DFT results

SiClF<sub>2</sub>/NbSi<sub>2</sub>(10-12) (Si-terminated) by rev-vdW-DF2 -> q<sub>ads</sub> (Bader) -0.53 e, Δφ on adsorption at 1.53 nm² per adsorbate 0.36 eV, highest harmonic wavenumber of the adsorbate 821 cm-1
D022 Al3Hf(112) roughened by 0.5 monolayer of its own atoms on random lattice sites, mean of 2 samples, 116 Å² surface cell by r2SCAN + Boltzmann transport (remark: this method missed its lab check on pure metals) -> diffuse scattering fraction 1 - p (0 for specular scattering) 0.873, excess resistivity × film thickness per surface, thick-film limit, mean over current directions 23.14 μΩ cm nm, thickness-normalised excess resistivity Δρ·d for one surface of a thick film, current in the [11-1] direction 27.10 μΩ cm nm, thickness-normalised excess resistivity Δρ·d for one surface of a thick film, current in the [1-10] direction 19.17 μΩ cm nm
MoH<sub>2</sub>* + H* -> MoH* + H<sub>2</sub>* on Mo (110) by harmonic transition-state theory on RPBE//rev-vdW-DF2 (remark: only an estimate, as no saddle converged) -> log10 of the forward reaction rate per site in s⁻¹ at unit coverages and 200 °C 1.6, log10 of the forward reaction rate per site in s⁻¹ at unit coverages and 300 °C 3.8, log10 of the forward reaction rate per site in s⁻¹ at unit coverages and 400 °C 5.3, log10(k<sub>rev</sub>/s⁻¹) at 300 °C, per site at unit coverages 11.6
the gas-phase dissociative ionization e⁻ + SiF2(OSiH3) → SiF2⁺ + SiH3O + 2 e⁻ by r2SCAN-D4//ωB97X-D3(BJ) (remark: not checked against measurements) -> thermochemical threshold at 0 K 14.22 eV
amorphous SiO<sub>2</sub> with 4.1 OH/nm², bis(cyclopentadienyl)ruthenium adsorbed on a full inhibitor layer of bis(dimethylamino)dimethylsilane (bound by SiMe2(NMe2)2 + H* → SiC4H12N* + C2H7N; 2.1 per nm²), less one molecule per cell,, 1.45 nm² surface unit cell, gas-phase pressure of 10 Pa by transition-state theory on HSE06-D3(BJ)//r2SCAN+rVV10 (remark: not checked against measurements; one patch of a glass that a learned potential made; the reference layer relaxed to a lower form; the slab has a lower form; with estimated vibrations) -> log10 θ<sub>eq</sub> of the intact molecule at 250 °C, neglecting reactions -5.5
a-InGaO (In:Ga = 1:1), O atom (neighbours In at 2.09 Å (which has 6 O), In at 2.10 Å (6 O), In at 2.13 Å (5 O)), undefected host, quenched structure no. 3, broadening width 1 eV, energies corrected to reproduce the experimental peak in ZnO by r2SCAN with a full core hole (remark: not checked against measurements; a learned potential made the glass) -> O K-edge absorption cross section at the 1st of 3 peaks 1.19 Mb, absolute height of the 2nd of 3 peaks in the oxygen K-edge absorption spectrum 0.86 Mb, photoabsorption cross-section σ at the 3rd of 3 O K-edge peaks 0.50 Mb
CaPt<sub>5</sub> (space group P6/mmm), monocrystalline with (10-10) top facet, current flow along [0001], zero surface specularity by r2SCAN + a Boltzmann size-effect model (remark: not checked against measurements; its bulk resistivity comes from a calculation that missed its lab check) -> line resistivity at 295 K (5 nm CD, aspect ratio 1) 20.4 μΩ·cm, line resistivity at 295 K (10 nm CD, aspect ratio 1) 17.3 μΩ·cm, line resistivity at 295 K (20 nm CD, aspect ratio 1) 15.4 μΩ·cm
Cd-doped wurtzite ZnO with Cd on 4.17% of cation sites, cell relaxed to zero stress, single Zn<sub>46</sub>Cd<sub>2</sub>O<sub>48</sub> SQS, all units switched together via the layered hexagonal phase by r2SCAN+rVV10 (remark: this method missed its lab check; real films switch at far lower fields) -> E<sub>c</sub>,int from the path's maximum slope, forward direction 17.8 MV/cm, backward intrinsic coercive field (maximum-slope estimate from the switching path) 17.8 MV/cm
a 4-atom Pt cluster on Cu(111), lowest form found, unreacted with the surface by RPBE (remark: the same calculation in r2SCAN+rVV10 missed its lab check; a larger cell may hold a lower, longer shape) -> binding energy per atom relative to isolated adatoms (positive = bound) 0.35 eV, detachment energy of one atom to an isolated adatom 0.34 eV, ΔE per atom relative to bulk metal 0.65 eV, binding energy per atom relative to free atoms (positive = bound) 4.18 eV, energy cost of dividing into two surface-bound clusters with 2 and 2 atoms 0.68 eV
vapor-phase ligand metathesis of SiH<sub>2</sub>I<sub>2</sub> with Zn(C<sub>2</sub>H<sub>5</sub>)<sub>2</sub> giving SiH<sub>2</sub>ICH<sub>2</sub>CH<sub>3</sub> and Zn(C<sub>2</sub>H<sub>5</sub>)I by transition-state theory with Eckart tunneling on ωB97M-V//ωB97X-D3(BJ) (remark: not checked against measurements) -> log10 P<sub>rxn</sub> (per collision, T = 100 °C, high-pressure limit) -15.7, log10 P<sub>rxn</sub> (per collision, T = 200 °C, high-pressure limit) -13.8, log10 P<sub>rxn</sub> (per collision, T = 300 °C, high-pressure limit) -12.5, log10 P<sub>rxn</sub> (per collision, T = 400 °C, high-pressure limit) -11.6
hydroxylated m-ZrO<sub>2</sub>(-111) surface (4.5 bridging OH/nm²), reaction HfCp2Cl2 → Hf(C5H5)2Cl* + Cl* (HfCp2Cl2 = dichlorobis(cyclopentadienyl)hafnium), 1.33 nm² surface unit cell by optB88-vdW//r2SCAN+rVV10 (remark: r2SCAN+rVV10 missed its lab check on barriers) -> TS energy relative to separated reactants -1.46 eV
a-In–Ga–Zn–O with cation ratio In:Ga:Zn = 2:3:1, In atom (bonded to 6 O; 3.51 Å from the defect) at an O vacancy (charge 0; the missing O was bonded to 1 In and 2 Ga; nearest metals In at 1.4 Å, Ga at 2.0 Å, Ga at 2.5 Å, Zn at 3.5 Å and Ga at 3.5 Å) by LAK on r2SCAN geometries (remark: such values missed their lab check, which had only other elements; a learned potential made the glass) -> C_Q (e²qQ/h) of ¹¹⁵In 117 MHz